Calculated properties

r²SCAN+rVV10 predicts that BrHOSn (C2/m, No. 12) has a 5s orbital population per Sn atom (occupied states) of 1.8, a mean energy of the filled tin 5s states measured from the valence band edge of -4.48 eV, a 5p orbital population per Sn atom (occupied states) of 1.1, a mean energy of the filled tin 5p states measured from the valence band edge of -3.47 eV, a 2p orbital population per O atom (occupied states) of 5.0 and a mean energy of the filled oxygen 2p states measured from the valence band edge of -5.11 eV.
r²SCAN+rVV10 predicts that Ag3TcI2Cl6 (C2/m) has a 4d orbital population per Ag atom (occupied states) of 9.8, a band center ε_4d − E_F of occupied Ag states of -2.90 eV, a 4d orbital population per Tc atom (occupied states) of 5.2, a band center ε_4d − E_F of occupied Tc states of -3.50 eV, a 5p orbital population per I atom (occupied states) of 5.3 and a band center ε_5p − E_F of occupied I states of -2.00 eV.
r²SCAN gives Zr3NiAl3Ge2 (zirconium nickel aluminum germanide) (P-62m, No. 189) a 4s orbital population per Ge atom (occupied states) of 1.2, a band center ε_4s − E_F of occupied Ge states of -9.59 eV, a 4p orbital population per Ge atom (occupied states) of 3.0 and a band center ε_4p − E_F of occupied Ge states of -3.54 eV.
r²SCAN predicts that CdCl2Cs2O6V2 (Cm, No. 8) has a 2p orbital population per O atom (occupied states) of 4.8, a mean energy of the filled oxygen 2p states measured from the valence band edge of -2.21 eV, a 3p orbital population per Cl atom (occupied states) of 5.7 and a mean energy of the filled chlorine 3p states measured from the valence band edge of -0.82 eV.
r²SCAN predicts that intermetallic YPd6Zn5 (Cmmm, No. 65) has a 4d orbital population per Y atom (occupied states) of 2.3, a band center ε_4d − E_F of occupied Y states of -3.23 eV, a 4d orbital population per Pd atom (occupied states) of 9.5, a band center ε_4d − E_F of occupied Pd states of -3.40 eV, a 3d orbital population per Zn atom (occupied states) of 10 and a band center ε_3d − E_F of occupied Zn states of -7.53 eV.
r²SCAN predicts that PtAgZn2 (Fm-3m) has a 5d orbital population per Pt atom (occupied states) of 9.4, a band center ε_5d − E_F of occupied Pt states of -3.35 eV, a 4d orbital population per Ag atom (occupied states) of 9.9, a band center ε_4d − E_F of occupied Ag states of -5.45 eV, a 3d orbital population per Zn atom (occupied states) of 10 and a band center ε_3d − E_F of occupied Zn states of -7.67 eV.
r²SCAN+rVV10 predicts that Co2TiSe3 (cobalt titanium selenide) (P2_1/m, No. 11) has a 3d orbital population per Co atom (occupied states) of 7.7, a band center ε_3d − E_F of occupied Co states of -2.59 eV, a 3d orbital population per Ti atom (occupied states) of 2.9, a band center ε_3d − E_F of occupied Ti states of -2.65 eV, a 4p orbital population per Se atom (occupied states) of 4.5 and a band center ε_4p − E_F of occupied Se states of -3.71 eV.
r²SCAN gives Ti2GaSi (P21/m) a 3d orbital population per Ti atom (occupied states) of 3.0, a band center ε_3d − E_F of occupied Ti states of -1.59 eV, a 4s orbital population per Ga atom (occupied states) of 1.1, a band center ε_4s − E_F of occupied Ga states of -6.96 eV, a 4p orbital population per Ga atom (occupied states) of 2.5 and a band center ε_4p − E_F of occupied Ga states of -3.15 eV.
r²SCAN predicts that MgRhSi2 (magnesium rhodium silicide) (Cmcm, No. 63) has a 4d orbital population per Rh atom (occupied states) of 8.5, a band center ε_4d − E_F of occupied Rh states of -3.71 eV, a 3p orbital population per Si atom (occupied states) of 3.0 and a band center ε_3p − E_F of occupied Si states of -4.14 eV.
r²SCAN predicts that La3Ag4Sn2Ge2 (lanthanum silver tin germanide) (Immm, No. 71) has a 5d orbital population per La atom (occupied states) of 2.1, a band center ε_5d − E_F of occupied La states of -2.20 eV, a 4f orbital population per La atom (occupied states) of 0.2, a band center ε_4f − E_F of occupied La states of -1.64 eV, a 4d orbital population per Ag atom (occupied states) of 9.8 and a band center ε_4d − E_F of occupied Ag states of -5.07 eV.
r²SCAN predicts that intermetallic Cu2RhGa (F-43m, No. 216) has a 3d orbital population per Cu atom (occupied states) of 9.7, a band center ε_3d − E_F of occupied Cu states of -3.21 eV, a 4d orbital population per Rh atom (occupied states) of 8.5, a band center ε_4d − E_F of occupied Rh states of -2.75 eV, a 4s orbital population per Ga atom (occupied states) of 1.2 and a band center ε_4s − E_F of occupied Ga states of -7.62 eV.
r²SCAN gives intermetallic BaPd2InSn (P4/nmm, No. 129) a 5p orbital population per In atom (occupied states) of 2.1, a band center ε_5p − E_F of occupied In states of -2.54 eV, a 5s orbital population per Sn atom (occupied states) of 1.5, a band center ε_5s − E_F of occupied Sn states of -7.50 eV, a 5p orbital population per Sn atom (occupied states) of 3.0 and a band center ε_5p − E_F of occupied Sn states of -2.60 eV.
r²SCAN+rVV10 gives ammonium sulphate (Pnma, No. 62) a 2p orbital population per O atom (occupied states) of 4.9 and a mean energy of the filled oxygen 2p states measured from the valence band edge of -2.30 eV.
r²SCAN gives La2Cu3ZnAl4 (P-4m2) a 3d orbital population per Zn atom (occupied states) of 9.9, a band center ε_3d − E_F of occupied Zn states of -7.41 eV, a 3p orbital population per Al atom (occupied states) of 2.5 and a band center ε_3p − E_F of occupied Al states of -2.43 eV.
r²SCAN predicts that Ba4CuNb3O12 (barium copper niobium oxide) (Im-3m, No. 229) has a 5p orbital population per Ba atom (occupied states) of 5.9, a mean energy of the filled barium 5p states measured from the valence band edge of -13.51 eV, a 3d orbital population per Cu atom (occupied states) of 9.7, a mean energy of the filled copper 3d states measured from the valence band edge of -0.93 eV, a 4d orbital population per Nb atom (occupied states) of 2.6 and a mean energy of the filled niobium 4d states measured from the valence band edge of -6.35 eV.
r²SCAN predicts that CuVTe2 (copper vanadium telluride) (P2_1/m, No. 11) has a 3d orbital population per Cu atom (occupied states) of 9.8, a band center ε_3d − E_F of occupied Cu states of -3.01 eV, a 3d orbital population per V atom (occupied states) of 3.8, a band center ε_3d − E_F of occupied V states of -1.83 eV, a 5s orbital population per Te atom (occupied states) of 1.8 and a band center ε_5s − E_F of occupied Te states of -11.79 eV.
r²SCAN+rVV10 predicts that intermetallic Ba2Zn2Bi3 (Cmcm, No. 63) has a 5p orbital population per Ba atom (occupied states) of 6.0, a band center ε_5p − E_F of occupied Ba states of -14.18 eV, a 3d orbital population per Zn atom (occupied states) of 10, a band center ε_3d − E_F of occupied Zn states of -7.61 eV, a 6s orbital population per Bi atom (occupied states) of 1.9 and a band center ε_6s − E_F of occupied Bi states of -10.92 eV.
r²SCAN predicts that Y2IrAuC (yttrium iridium gold carbide) (P4/mmm, No. 123) has a 4d orbital population per Y atom (occupied states) of 2.0, a band center ε_4d − E_F of occupied Y states of -2.98 eV, a 5d orbital population per Ir atom (occupied states) of 7.6, a band center ε_5d − E_F of occupied Ir states of -3.32 eV, a 5d orbital population per Au atom (occupied states) of 9.6 and a band center ε_5d − E_F of occupied Au states of -4.80 eV.
r²SCAN gives intermetallic CaAuGa4 (Cmcm, No. 63) a 5d orbital population per Au atom (occupied states) of 9.5, a band center ε_5d − E_F of occupied Au states of -5.84 eV, a 4s orbital population per Ga atom (occupied states) of 1.2, a band center ε_4s − E_F of occupied Ga states of -6.23 eV, a 4p orbital population per Ga atom (occupied states) of 2.2 and a band center ε_4p − E_F of occupied Ga states of -3.61 eV.
r²SCAN+U predicts that La2CoScO6 (lanthanum cobalt scandium oxide) (Fm-3m, No. 225) has a 5d orbital population per La atom (occupied states) of 1.1, a mean energy of the filled lanthanum 5d states measured from the valence band edge of -2.88 eV, a 4f orbital population per La atom (occupied states) of 0.2, a mean energy of the filled lanthanum 4f states measured from the valence band edge of -1.88 eV, a 3d orbital population per Co atom (occupied states) of 7.1 and a mean energy of the filled cobalt 3d states measured from the valence band edge of -1.93 eV.
r²SCAN predicts that intermetallic UFe6Ga6 (Immm, No. 71) has a 4s orbital population per Ga atom (occupied states) of 1.1, a band center ε_4s − E_F of occupied Ga states of -6.60 eV, a 4p orbital population per Ga atom (occupied states) of 2.3 and a band center ε_4p − E_F of occupied Ga states of -3.57 eV.
r²SCAN predicts that intermetallic Ba2In3Sn (Pmm2, No. 25) has a 5p orbital population per Ba atom (occupied states) of 6.0, a band center ε_5p − E_F of occupied Ba states of -14.12 eV, a 5s orbital population per In atom (occupied states) of 1.2, a band center ε_5s − E_F of occupied In states of -5.92 eV, a 5p orbital population per In atom (occupied states) of 2.6 and a band center ε_5p − E_F of occupied In states of -2.17 eV.
r²SCAN predicts that platinum silicide (R-3m, No. 166) has a 5d orbital population per Pt atom (occupied states) of 8.9, a band center ε_5d − E_F of occupied Pt states of -4.56 eV, a 3p orbital population per Si atom (occupied states) of 2.6 and a band center ε_3p − E_F of occupied Si states of -4.82 eV.
r²SCAN+rVV10 predicts that C4H9B5La2O15 (Cc, No. 9) has a 2p orbital population per B atom (occupied states) of 1.1, a mean energy of the filled boron 2p states measured from the valence band edge of -5.20 eV, a 2p orbital population per C atom (occupied states) of 2.5, a mean energy of the filled carbon 2p states measured from the valence band edge of -4.40 eV, a 2p orbital population per O atom (occupied states) of 4.8 and a mean energy of the filled oxygen 2p states measured from the valence band edge of -2.91 eV.